Computed values

r²SCAN on r²SCAN+rVV10 geometries gives an unsupported 8-cation-layer (101) slab cleaved from ferroelectric o-HfO2 (Pca21) (without surface passivation, polar axis along [001]) (remark: not checked against measurements) an E(parent bulk) − E(monoclinic P21/c bulk) of 61.7 meV per cation.

r²SCAN+rVV10 gives an unsupported 2-cation-layer (001) slab cleaved from ferroelectric o-Hf0.5Zr0.5O2 (Pca21) (bulk P_s along c, interleaved Hf and Zr atomic layers, nothing adsorbed, faces named from the direction of P_s as cut) (remark: not checked against measurements) an E(parent bulk) − E(monoclinic P21/c bulk) of 39.3 meV per cation.

PBEsol on r²SCAN+rVV10 geometries gives a c-ZrO2 (110) slab in vacuum (Fm-3m, 12 cation layers) (clean surface, symmetry-constrained) (remark: not checked against measurements) an E(parent bulk) − E(monoclinic P21/c bulk) of 143.3 meV per cation.